Calculated properties

crystal & symmetry & functional & average volume per atom [A^3/atom] \\
\hline
AgCrSnSe2S2 & Imm2, No. 44 & r2SCAN & 22 \\